## low-density a-InGaZnO$_4$ (ρ = 5.24 g/cm³), Ga atom (with a share of the trapped electrons; neighbours O at 1.86, 1.89 and 1.91 Å; nearest metal Ga at 2.57 Å; 1.57 Å from the defect) at an O vacancy (charge 0; the missing O was bonded to 2 Ga and 1 Zn; nearest metals Ga at 1.4 Å, Ga at 1.6 Å, Zn at 2.2 Å, Ga at 3.3 Å and In at 3.3 Å)
r²SCAN ΔSCF results
remark: not checked against measurements; a learned potential made the glass
Ga 2p XPS binding energy shift vs. the mean over Ga atoms in the defect-free film: -0.43 eV